DFT results

## Li4CuCl5 [R3m]
vdW-DF-C09 results
remark: doubtful: it includes the strain energy of another functional's geometry
formation energy: -1.70 eV per atom